First-principles data

[r2SCAN+rVV10] film of Sc₂C(0001) on rhombohedral InSe(0001): minimum atom–atom distance between film and substrate = 2.62 Å, dipole potential step across the interface = -1.25 eV
[r2SCAN+rVV10] Pm-3m ScPt3(110) on F-43m CdS(110): minimum atom–atom distance between film and substrate = 2.29 Å, dipole potential step across the interface = -0.0123 eV